{"compound": "Mg3B2Se6", "space_group": "Pnnm", "method": "DFT-PBE", "CBM effective mass [m_e]": 0.63}
{"compound": "magnesium cadmium zinc oxide (Mg6CdZnO8)", "space_group": "C2/m", "system": "uniaxial [100] strain of +1.5%", "method": "DFT-PBE", "CBM effective mass [m_e]": 0.32}